rock-salt MgO with 2 Sc for Mg and 1 Mg vacancy in 16 formula units, lowest arrangement found, stress-free, space group Fmm2, pseudocubic axes a ≤ b ≤ c; r²SCAN+rVV10 (remark: not checked against measurements; includes local shifts around the defects); polar displacement parallel to a averaged over magnesium sites 0.007 Å; average Mg polar off-centering along b 0.007 Å; mean polar displacement Δ_Mg along c 0.000 Å; polarization estimated from nominal ionic charges 0.2 μC/cm²